Computed values

* tetragonal Sn3Ge5 (I-42m): PBEsol (remark: doubtful: the cell and its end members may not have kept one structure) mixing energy relative to Sn and Ge in the I41/amd structure 33.27 meV/atom